Computed values

[PET-OMat-S (machine-learned potential)] Cs3K2AuBi2 [#166]: shear modulus (Hill average) = 5.99 GPa, Young's modulus (Hill average) = 15.44 GPa, elastic constant C11 = 23.43 GPa, elastic constant C12 = 9.21 GPa, elastic constant C13 = 4.74 GPa, elastic constant C33 = 25.70 GPa
[PET-OMat-S (machine-learned potential)] Pt3Cu7 [Cm]: shear modulus (Hill average) = 45.94 GPa, Young's modulus (Hill average) = 126.2 GPa, Poisson's ratio (Hill average) = 0.373, longitudinal speed of sound in a polycrystal = 4.173 km/s, transverse speed of sound in a polycrystal = 1.875 km/s, elastic Debye temperature = 267.1 K
[PET-OMat-S (machine-learned potential)] Co2InBi2 [#11]: shear modulus (Hill average) = 32.12 GPa, Young's modulus (Hill average) = 83.47 GPa, Poisson's ratio (Hill average) = 0.299, longitudinal speed of sound in a polycrystal = 3.281 km/s, transverse speed of sound in a polycrystal = 1.755 km/s, elastic Debye temperature = 212.5 K
[PET-OMat-S (machine-learned potential)] CuSn2Sb3 [#9]: shear modulus (Hill average) = 16.67 GPa, Young's modulus (Hill average) = 44.15 GPa, Poisson's ratio (Hill average) = 0.324, longitudinal speed of sound in a polycrystal = 3.376 km/s, transverse speed of sound in a polycrystal = 1.721 km/s, elastic Debye temperature = 179.4 K
[MACE-MPA-0 (machine-learned potential)] Zr3MnPd4 [#123]: shear modulus (Hill average) = 39.07 GPa, Young's modulus (Hill average) = 104.0 GPa, elastic constant C11 = 120.2 GPa, elastic constant C12 = 86.97 GPa, elastic constant C13 = 82.12 GPa, elastic constant C33 = 198.9 GPa
[PET-MAD-S 1.6+D3(BJ) (machine-learned potential)] Cu8SF6 [#148] (remark: doubtful: it relaxed to a cell whose proportions differ from the given one's by over 8%): shear modulus (Hill average) = 10.85 GPa, Young's modulus (Hill average) = 30.53 GPa, elastic constant C11 = 71.53 GPa, elastic constant C12 = 42.83 GPa, elastic constant C13 = 47.61 GPa, elastic constant C33 = 73.37 GPa
[DFT-r2SCAN] Cs2SbF6 [#225]: shear modulus (Hill average) = 5.34 GPa, Young's modulus (Hill average) = 14.33 GPa, elastic constant C11 = 21.92 GPa, elastic constant C12 = 11.72 GPa, elastic constant C44 = 5.50 GPa, Poisson's ratio (Hill average) = 0.342
[MACE-MPA-0 (machine-learned potential)] VWFe2Co8 [#115]: shear modulus (Hill average) = 104.5 GPa, Young's modulus (Hill average) = 272.8 GPa, elastic constant C11 = 381.2 GPa, elastic constant C12 = 147.1 GPa, elastic constant C13 = 174.3 GPa, elastic constant C33 = 352.5 GPa
[DFT-PBEsol] KNa2AsO4 [#121]: shear modulus (Hill average) = 20.78 GPa, Young's modulus (Hill average) = 53.85 GPa, Poisson's ratio (Hill average) = 0.296, longitudinal speed of sound in a polycrystal = 4.821 km/s, transverse speed of sound in a polycrystal = 2.597 km/s
[PET-OMat-S (machine-learned potential)] PbHgS2 [#156]: shear modulus (Hill average) = 13.80 GPa, Young's modulus (Hill average) = 37.38 GPa, elastic constant C11 = 67.48 GPa, elastic constant C12 = 30.99 GPa, elastic constant C13 = 30.86 GPa, elastic constant C33 = 64.39 GPa
[MACE-MPA-0 (machine-learned potential)] ScHf3C2S2 [#156]: shear modulus (Hill average) = 109.8 GPa, Young's modulus (Hill average) = 268.9 GPa, elastic constant C11 = 334.2 GPa, elastic constant C12 = 100.5 GPa, elastic constant C13 = 80.75 GPa, elastic constant C33 = 278.4 GPa
[MACE-MPA-0 (machine-learned potential)] FePt3 [#166]: shear modulus (Hill average) = 75.56 GPa, Young's modulus (Hill average) = 205.7 GPa, elastic constant C11 = 374.1 GPa, elastic constant C12 = 199.2 GPa, elastic constant C13 = 168.8 GPa, elastic constant C33 = 397.3 GPa
[PET-OMat-S (machine-learned potential)] Ag8Sn [#139]: shear modulus (Hill average) = 18.83 GPa, Young's modulus (Hill average) = 52.46 GPa, elastic constant C11 = 118.3 GPa, elastic constant C12 = 50.22 GPa, elastic constant C13 = 77.36 GPa, elastic constant C33 = 92.26 GPa
[PET-MAD-S 1.6+D3(BJ) (machine-learned potential)] Na2TiF6 [#162], same cell size and shape as Ag2TiF6: shear modulus (Hill average) = 15.97 GPa, Young's modulus (Hill average) = 39.06 GPa, elastic constant C11 = 40.32 GPa, elastic constant C12 = 12.10 GPa, elastic constant C13 = 12.83 GPa, elastic constant C33 = 58.07 GPa
[PET-OMat-S (machine-learned potential)] V3Ta2Al [#123], same cell size and shape as V3W2Al: shear modulus (Hill average) = 63.28 GPa, Young's modulus (Hill average) = 172.0 GPa, elastic constant C11 = 276.2 GPa, elastic constant C12 = 184.8 GPa, elastic constant C13 = 152.2 GPa, elastic constant C33 = 302.6 GPa
[SevenNet-l3i5+D3(BJ) (machine-learned potential)] ordered ZnIn1.5Al0.5O4 [#166]: shear modulus (Hill average) = 63.49 GPa, Young's modulus (Hill average) = 167.8 GPa, elastic constant C11 = 247.2 GPa, elastic constant C12 = 117.3 GPa, elastic constant C13 = 105.2 GPa, elastic constant C33 = 264.3 GPa
[PET-OMat-S (machine-learned potential)] LaFe2Ga [#194]: shear modulus (Hill average) = 34.99 GPa, Young's modulus (Hill average) = 92.24 GPa, elastic constant C11 = 166.8 GPa, elastic constant C12 = 75.43 GPa, elastic constant C13 = 34.84 GPa, elastic constant C33 = 146.0 GPa
[MACE-MPA-0 (machine-learned potential)] Sc2TiP3 [#164]: shear modulus (Hill average) = 84.02 GPa, Young's modulus (Hill average) = 199.3 GPa, elastic constant C11 = 207.0 GPa, elastic constant C12 = 40.34 GPa, elastic constant C13 = 64.86 GPa, elastic constant C33 = 199.2 GPa
[PET-OMat-S (machine-learned potential)] Mn2Au5Si [#55]: shear modulus (Hill average) = 25.33 GPa, Young's modulus (Hill average) = 70.62 GPa, Poisson's ratio (Hill average) = 0.394, longitudinal speed of sound in a polycrystal = 3.234 km/s, transverse speed of sound in a polycrystal = 1.352 km/s, elastic Debye temperature = 177.7 K
[DFT-PBEsol] CsKS [Pnma], on the lattice of RbKS: shear modulus (Hill average) = 11.10 GPa, Young's modulus (Hill average) = 29.23 GPa, Poisson's ratio (Hill average) = 0.317, longitudinal speed of sound in a polycrystal = 3.398 km/s, transverse speed of sound in a polycrystal = 1.759 km/s
[MACE-MPA-0 (machine-learned potential)] Li7Nb12S24 [#2]: shear modulus (Hill average) = 29.11 GPa, Young's modulus (Hill average) = 74.59 GPa, Poisson's ratio (Hill average) = 0.281, longitudinal speed of sound in a polycrystal = 4.794 km/s, transverse speed of sound in a polycrystal = 2.644 km/s, elastic Debye temperature = 335.2 K
[MACE-MPA-0 (machine-learned potential)] Hf3Co2Pt2Si5 [#25]: shear modulus (Hill average) = 60.95 GPa, Young's modulus (Hill average) = 164.0 GPa, Poisson's ratio (Hill average) = 0.346, longitudinal speed of sound in a polycrystal = 5.135 km/s, transverse speed of sound in a polycrystal = 2.494 km/s, elastic Debye temperature = 326.3 K
[rev-vdW-DF2] B1 InN, same cell size and shape as HfN: shear modulus (Hill average) = 144.7 GPa, Young's modulus (Hill average) = 373.7 GPa, elastic constant C11 = 516.5 GPa, elastic constant C12 = 190.4 GPa, elastic constant C44 = 133.6 GPa
[DFT-PBEsol] Ba2TiSnO6 [#123]: shear modulus (Hill average) = 104.3 GPa, Young's modulus (Hill average) = 258.4 GPa, elastic constant C11 = 296.8 GPa, elastic constant C12 = 96.49 GPa, elastic constant C13 = 98.12 GPa
[SevenNet-l3i5 (machine-learned potential)] Ni2CoAl5 [#44]: shear modulus (Hill average) = 31.75 GPa, Young's modulus (Hill average) = 88.95 GPa, Poisson's ratio (Hill average) = 0.401, longitudinal speed of sound in a polycrystal = 6.198 km/s, transverse speed of sound in a polycrystal = 2.520 km/s, elastic Debye temperature = 362.0 K
[PET-OMAD-S+D3(BJ) (machine-learned potential)] ordered In0.6Ga0.4P0.8As0.2 [#119]: shear modulus (Hill average) = 32.58 GPa, Young's modulus (Hill average) = 85.01 GPa, elastic constant C11 = 124.9 GPa, elastic constant C12 = 34.18 GPa, elastic constant C13 = 57.75 GPa, elastic constant C33 = 103.5 GPa
[SevenNet-0 (machine-learned potential)] Mn5Pd [Amm2]: shear modulus (Hill average) = 68.70 GPa, Young's modulus (Hill average) = 189.1 GPa, Poisson's ratio (Hill average) = 0.376, longitudinal speed of sound in a polycrystal = 6.259 km/s, transverse speed of sound in a polycrystal = 2.788 km/s, elastic Debye temperature = 409.9 K
[rVV10] Ge2SSe [R3m]: shear modulus (Hill average) = 12.57 GPa, Young's modulus (Hill average) = 33.43 GPa, elastic constant C11 = 68.90 GPa, elastic constant C12 = 32.23 GPa, elastic constant C13 = 23.00 GPa
[PET-MAD-S 1.6 (machine-learned potential)] Ag2ZnSiS2Se2 [#5]: shear modulus (Hill average) = 18.65 GPa, Young's modulus (Hill average) = 50.51 GPa, Poisson's ratio (Hill average) = 0.354, longitudinal speed of sound in a polycrystal = 4.085 km/s, transverse speed of sound in a polycrystal = 1.941 km/s, elastic Debye temperature = 231.1 K
[SevenNet-l3i5 (machine-learned potential)] ScIn2Se4 [#74]: shear modulus (Hill average) = 13.06 GPa, Young's modulus (Hill average) = 35.64 GPa, Poisson's ratio (Hill average) = 0.364, longitudinal speed of sound in a polycrystal = 3.493 km/s, transverse speed of sound in a polycrystal = 1.613 km/s, elastic Debye temperature = 178.4 K
[PET-OMat-S (machine-learned potential)] PdCoAu6 [I4/mmm]: shear modulus (Hill average) = 21.92 GPa, Young's modulus (Hill average) = 62.42 GPa, elastic constant C11 = 158.5 GPa, elastic constant C12 = 123.8 GPa, elastic constant C13 = 129.5 GPa, elastic constant C33 = 149.9 GPa
[PET-OMat-S (machine-learned potential)] Sc2MnZrO6 [#146]: shear modulus (Hill average) = 66.11 GPa, Young's modulus (Hill average) = 173.9 GPa, elastic constant C11 = 273.7 GPa, elastic constant C12 = 141.9 GPa, elastic constant C13 = 98.49 GPa, elastic constant C33 = 211.4 GPa